{"formula": "orthorhombic Hf2TaN", "sg": "Cmmm", "case": "fixed Hf2ZrN cell", "xc": "HSE06", "remark": "doubtful", "avg. Fermi velocity vF [10⁵ m/s]": 4.793}
{"formula": "MgScSi2", "sg": "P4/mmm", "case": "on the lattice of MgScGe2", "xc": "HISS", "remark": "doubtful", "avg. Fermi velocity vF [10⁵ m/s]": 7.489}
{"formula": "cubic HfTiRu2", "sg": "Fm-3m", "xc": "HSE06", "remark": "doubtful", "avg. Fermi velocity vF [10⁵ m/s]": 5.221}
{"formula": "β-ZrSi", "sg": "Cmcm", "case": "+1% biaxial strain in the (010) plane", "xc": "LAK", "remark": "doubtful", "avg. Fermi velocity vF [10⁵ m/s]": 4.698}
{"formula": "tetragonal Pd2AgSn", "sg": "P4/mmm", "case": "fixed Au2AgSn cell", "xc": "WC", "remark": "doubtful", "avg. Fermi velocity vF [10⁵ m/s]": 6.808}
{"formula": "γ-CuTi-type TiAg", "xc": "HISS", "remark": "doubtful", "avg. Fermi velocity vF [10⁵ m/s]": 4.511}
{"formula": "L13 Pt3Cu", "xc": "LDA", "remark": "doubtful", "avg. Fermi velocity vF [10⁵ m/s]": 4.628}
{"formula": "cubic Sc2AgGa", "sg": "Fm-3m", "xc": "HSE06", "avg. Fermi velocity vF [10⁵ m/s]": 4.685}
{"formula": "orthorhombic ZrAu2In", "sg": "Pmmm", "xc": "r²SCAN", "remark": "doubtful", "avg. Fermi velocity vF [10⁵ m/s]": 6.394}
{"formula": "Dy2CuAu", "sg": "Fm-3m", "case": "+3% shear strain between [110] and [001]", "xc": "PBEsol", "avg. Fermi velocity vF [10⁵ m/s]": 0.869, "spin polarization near the Fermi level [%]": -85.80, "largest on-site spin moment [Bohr magnetons]": 4.654, "shearing stress [GPa]": 0.946}
{"formula": "Y2NiGa", "sg": "P4/mmm", "xc": "HISS", "remark": "doubtful", "avg. Fermi velocity vF [10⁵ m/s]": 5.835}
{"formula": "tetragonal Cu2AgZn", "sg": "P4/mmm", "xc": "r2SCAN+rVV10", "remark": "doubtful", "avg. Fermi velocity vF [10⁵ m/s]": 10.79}
{"formula": "orthorhombic ScInGaAl", "sg": "Pmmm", "xc": "MS-PBEl", "remark": "doubtful", "avg. Fermi velocity vF [10⁵ m/s]": 6.133}
{"formula": "monoclinic TiZr", "sg": "P21/m", "case": "fixed TiTa cell", "xc": "PBEsol", "remark": "doubtful", "avg. Fermi velocity vF [10⁵ m/s]": 2.511}
{"formula": "orthorhombic Hf2SiGe", "sg": "Amm2", "xc": "optB88-vdW", "remark": "doubtful", "avg. Fermi velocity vF [10⁵ m/s]": 4.218}
{"formula": "trigonal BaSi2", "case": "under an applied pressure of 2 GPa", "xc": "r²SCAN", "remark": "doubtful", "avg. Fermi velocity vF [10⁵ m/s]": 5.755}
{"formula": "PtCd3", "sg": "P4/mmm", "case": "on the lattice of PtAu3", "xc": "HSE06", "remark": "doubtful", "avg. Fermi velocity vF [10⁵ m/s]": 11.34}
{"formula": "tetragonal ZrSn", "sg": "P4/mmm", "xc": "LDA", "remark": "doubtful", "avg. Fermi velocity vF [10⁵ m/s]": 5.033}
{"formula": "orthorhombic RhPtZnGa", "sg": "Pmmm", "xc": "PBEsol", "remark": "doubtful", "avg. Fermi velocity vF [10⁵ m/s]": 5.826}
{"formula": "cubic HgYAuGa", "sg": "F-43m", "case": "fixed MgYAuGa cell", "xc": "rSCAN", "remark": "doubtful", "avg. Fermi velocity vF [10⁵ m/s]": 9.271}
{"formula": "tetragonal AgSb", "sg": "I41/amd", "xc": "r²SCAN", "remark": "doubtful", "avg. Fermi velocity vF [10⁵ m/s]": 8.697}
{"formula": "rhombohedral Sr2IrGa", "sg": "R3m", "xc": "HSE06", "remark": "doubtful", "avg. Fermi velocity vF [10⁵ m/s]": 4.626}
{"formula": "tetragonal MoNbAl2", "sg": "P4/mmm", "case": "fixed TiNbAl2 cell", "xc": "PBEsol", "remark": "doubtful", "avg. Fermi velocity vF [10⁵ m/s]": 4.747}
{"formula": "WTa", "sg": "Fd-3m", "case": "on the lattice of WMo", "xc": "HSE03", "remark": "doubtful", "avg. Fermi velocity vF [10⁵ m/s]": 7.762}